Simulation summary

vdW-DF-cx run on Ag2Mg6Ba (P4/mmm) finished: DOS within ~0.4 eV of EF = 0.493 states/eV per atom
LDA run on Ti4Co7Ge3Si3 (R3m), Cu substituting for Co (12-fold site), 1 in 14 (remark: doubtful: it includes the strain energy of another functional's geometry) finished: substitution energy = 1.15 eV
LDA run on Ta4N5 (I4/m), Ca substituting for Ta, 25% Ca finished: DOS within ~0.4 eV of EF = 0.235 states/eV per atom
HSE06 run on CaNi2Cu4 (I4/mmm), (101) surface, 7.6 Å film finished: DOS within ~0.2 eV of EF = 0.345 states/eV per atom